indium vanadate (InVO4) (P-1) / HSE06 / theoretical electronic band gap: 4.88 eV
Pb4GeTe5 (R-3m), (10-110) slab / HSE06, as a correction to r²SCAN+rVV10 (remark: the crystal distorts in a learned potential) / HSE06 ionisation potential (IP): 4.58 eV / HSE06 electron affinity of the most stable surface: 3.61 eV
ordered Hg0.5Cd0.5Te (R3m), Zn_i defect / r²SCAN+rVV10 / change in total cell magnetisation on addition of one zinc atom: 0.00 μB
ErCoSi2 (Cmcm) / r2SCAN / mean formation energy of a set of vacancies: 1.81 eV
Ga24OsB7N32 (P1) / r2SCAN / theoretical electronic band gap: 1.06 eV
InAsTe3 (P2_1/m) / HSE06 / theoretical lowest direct bandgap: 0.43 eV / theoretical band gap including spin-orbit coupling: 0.12 eV / ρ_calc: 6.11 g cm⁻³ / energy relative to the most stable decomposition products: 51 meV per atom
CeAuZn (Pnma) / r2SCAN / bulk modulus K: 73 GPa
ilmenite-type ZnGeO3 (R-3) / HSE06 / theoretical electronic band gap: 4.37 eV
Y2In (P63/mmc), (001) surface / r2SCAN / surface energy: 1.18 J/m2
MgZrN2 (I4_1/amd), (100) slab / r²SCAN+rVV10 / surface energy: 1.52 J/m2
NiO (Fm-3m) / HSE06 / theoretical electronic band gap: 4.58 eV [observed: band gap = 3.7 eV (rock salt)]
LaMnSi (P4/nmm) / PBEsol / atomic volume: 19.7 Å3/atom